Calculated properties

r2SCAN gives Pd8AuAs2 in No. 12 a ρλ product along the least favorable axis of 18.1 ×10⁻¹⁶ Ω m². r2SCAN gives Ru2Rh9Pt in No. 123 a ρλ product along the least favorable axis of 8.26 ×10⁻¹⁶ Ω m². r2SCAN predicts that BaSrCa2Pt in No. 123 has a ρλ product along the least favorable axis of 30.6 ×10⁻¹⁶ Ω m² and a spin polarization of the current of -13 %. r2SCAN predicts that ordered Y3In0.5Al0.5 in No. 123 has a ρλ product along the least favorable axis of 27.5 ×10⁻¹⁶ Ω m² and a spin polarization of the current of -2 %.